First-principles data

Within r2SCAN+D3(BJ), Sb substituting for Se (next to 3 In) in InGaSe2 (space group R3m) (12.5% Sb) (remark: doubtful) is found to have a net spin moment of the cell of 0.354 μB and a largest spin moment on one atom of 0.088 μB.
Within DFT (PBEsol), the N_O defect (site 5 of 5) in monoclinic NbVO5 (space group Cc) (sublattice concentration 1/20) is found to have a net spin moment of the cell of 1 μB and a largest spin moment on one atom of 0.502 μB.